DFT results

the TaMoC2 (11-20) surface (P-6m2) (t_film = 7.4 Å) was studied in PET-MAD-S 1.6 (machine-learned potential), where its surface energy σ equals 3.27 J m-2.

Within PBE+D3, the CsGaS2-mC16 (001) surface (t_film = 8.3 Å) is found to have an E_vac − E_CBM of 2.54 eV.